With PET-OMat-S (machine-learned potential), we obtain for the potassium sodium arsenide K2NaAs in F-43m, No. 216 a longitudinal speed of sound in a polycrystal of 2.995 km/s, a transverse speed of sound in a polycrystal of 1.292 km/s and an elastic Debye temperature of 139.8 K.

Calculations on Ba4Cu intermetallic in Pm-3m, No. 221 with SevenNet-0 (machine-learned potential) yield a longitudinal speed of sound in a polycrystal of 2.392 km/s, a transverse speed of sound in a polycrystal of 1.174 km/s and an elastic Debye temperature of 105.9 K.

With PBEsol, we obtain for the strontium iridium bismuth oxide Sr2IrBiO6 in P-1, No. 2 (remark: not the ground state) a longitudinal speed of sound in a polycrystal of 4.562 km/s, a transverse speed of sound in a polycrystal of 1.852 km/s and an elastic Debye temperature of 258.5 K.

Calculations on LiTeF6 in Fm-3m with SevenNet-0 (machine-learned potential) yield a longitudinal speed of sound in a polycrystal of 4.293 km/s, a transverse speed of sound in a polycrystal of 2.366 km/s and an elastic Debye temperature of 307.5 K.